When AgLa2Si (space group Fm-3m) is calculated with WC, the calculated energy band gap is 0.00 eV.